Compound	Symmetry	Method	Result
Cs2SrMgI2Br4	I4/mmm	r2SCAN	density 3.997 g/cm^3; average nearest-neighbor distance 3.022 Å; lattice parameter a 8.002 Å; lattice parameter c 12.34 Å; average nearest-neighbor distance at the 6-coordinate Sr site 3.070 Å
HfVGe	P4/nmm	PBEsol	density 10.41 g/cm^3; average nearest-neighbor distance 2.612 Å; lattice parameter a 3.658 Å; lattice parameter c 7.204 Å; average nearest-neighbor distance at the 9-coordinate Ge site 2.655 Å
CuMg2AlTe4	I-42m	r2SCAN	density 4.421 g/cm^3; average nearest-neighbor distance 2.666 Å; lattice parameter a 6.230 Å; lattice parameter c 12.57 Å; mean separation ⟨d⟩ between magnesium and its 4 closest neighbors 2.781 Å
Rb2ZnSe2	Ibam	HSE06	density 3.991 g/cm^3; average nearest-neighbor distance 2.912 Å; lattice parameter a 7.225 Å; lattice constant b 13.75 Å; lattice parameter c 6.604 Å; mean separation ⟨d⟩ between rubidium and its 8 closest neighbors 3.552 Å